crystal; symmetry; system; method; theoretical smallest direct gap [eV]; expt.
zinc-blende cadmium selenide; F-43m; cell parameters taken from HgSe; PBE0; 2.067; unstrained CdSe (sphalerite, F-43m): band gap = 1.7 eV (300 K, direct)